Simulation summary

Task: estimate the r²SCAN result for Cu on the Zr site in monoclinic ZrO<sub>2</sub> (total magnetic moment 1 μB for q = 0 and 0 μB for q = -1) (remark: the spin is unsure; from an extrapolated curve; such barriers missed their lab check, and real ones can be far lower).
Answer: Marcus capture barrier (electron capture at charge 0) 1.61 eV

Task: estimate the HSE result for Fe on the Si site in 3C-SiC (total magnetic moment 3 μB for q = +1 and 4 μB for q = 0) (remark: such barriers missed their lab check, and real ones can be far lower).
Answer: Marcus capture barrier (electron capture at charge +1) 1.67 eV and Marcus capture barrier (hole capture at charge 0) 0.06 eV

Task: estimate the DD-r²SCAN result for Tc on the Ti site in rutile TiO<sub>2</sub> (total magnetic moment 2 μB for q = +1 and 3 μB for q = 0) (remark: depends on the cell's size; such barriers missed their lab check, and real ones can be far lower).
Answer: Marcus capture barrier (electron capture at charge +1) 0.37 eV

Q: What does HSE give for Mn on the Y site in cubic Y<sub>2</sub>O<sub>3</sub> (Y site in a shell of 6 O, mean radius 2.28 Å, charge states 0 and -1 with net moments of 4 μB and 5 μB respectively) (remark: the carrier changes its orbital on the way; the host also self-traps holes; such barriers missed their lab check, and real ones can be far lower)?
A: The Marcus capture barrier (hole capture at charge -1) is 0.13 eV.